Computed values

## Mg2CrTaN4 (P2/m)
HSE06 results
shortest Mg nearest-neighbour distance: 2.178 Å
maximum first-shell Mg–neighbour separation r_max: 2.220 Å

## Sn2PbMgSe4 (#10)
r²SCAN results
shortest Mg nearest-neighbour distance: 2.844 Å
maximum first-shell Mg–neighbour separation r_max: 2.868 Å